rhombohedral Pd4Al3Ge (R3, no. 146) / DFT (r2SCAN) / net spin moment 0.00 Bohr magnetons per atom